Simulation summary

1. the reaction SiH* → H* + Si* on Si-terminated tetragonal MoSi2(112): rev-vdW-DF2 (remark: this method missed its lab check; the surface itself rearranges; the saddle is mainly another motion than the bond's breaking) forward barrier Ea,fwd, referenced to the adsorbed reactant 0.44 eV
2. the reaction CCHCH(C)O* → CCHCHO* + C* on Ru(0001): rev-vdW-DF2 (remark: this method missed its lab check) forward barrier Ea,fwd, referenced to the adsorbed reactant 0.70 eV